Calculated properties

[PBEsol] Cs₂LiNaO₄Si (P1) (remark: doubtful: it includes the strain energy of another functional's geometry): energy relative to the composition-weighted average of Cs₂Li₂SiO₄ and Cs₂Na₂SiO₄ in their P1̄ forms = 17.99 meV/atom